First-principles data

Q: What does DFT-r2SCAN give for Na3Sc2InO6 (#12)?
A: The nearest neighbours (Sc–O) is 2.14 Å, the nearest neighbours (In–O) is 2.20 Å and the nearest neighbours (Na–O) is 2.38 Å.

Task: estimate the DFT-r2SCAN result for the 119Sn Mössbauer spectrum of Mg4SnSi (R-3m).
Answer: isomer shift against CaSnO3 or SnO2 (Sn) 1.70 mm/s, quadrupole splitting (Sn) -0.34 mm/s, field gradient Vzz (Sn) 4.05 ×10²¹ V/m² and field gradient's asymmetry (Sn) 0.00

Task: estimate the DFT-r2SCAN result for Y2Au2Al3 (C2/m).
Answer: states at the Fermi level 0.30 per eV per atom

Q: What does DFT-r2SCAN give for Ag6TiF12 (#148)?
A: The states at the Fermi level per eV per atom of its element (Ag 4d) is 0.94, the states at the Fermi level per eV per atom of its element (Ti 3d) is 0.063 and the states at the Fermi level per eV per atom of its element (F 2p) is 0.19.

Q: What does DFT-r2SCAN give for Ta6MnFe5 (Immm)?
A: The mean Bader basin volume (Ta) is 14.6 Å³, the mean Bader basin volume (Mn) is 14.0 Å³ and the mean Bader basin volume (Fe) is 14.0 Å³.

Q: What does r2SCAN+U give for Li4Cu3AcF12 (#204)?
A: The unscreened plasma energy of free electrons is 0.15 eV, the lowest plasmon is 21.98 eV, the interband onset is 8.92 eV, the sunlight absorbed by an opaque piece is 94 %, the daylight through a 10 nm film is 99 % and the mean interband ε2 from 800 to 2500 nm is 0.00.

Task: estimate the DFT-r2SCAN result for SrCuGa2Al (#119).
Answer: states at the Fermi level 0.32 per eV per atom

Q: What does r2SCAN+rVV10 give for C14H10N4 (#2)?
A: The hole mass (at 14° from a) is 1.2 m_e, the hole mass (at 2° from [011]) is 4.1 m_e and the hole mass (at 16° from [01−1]) is 24 m_e.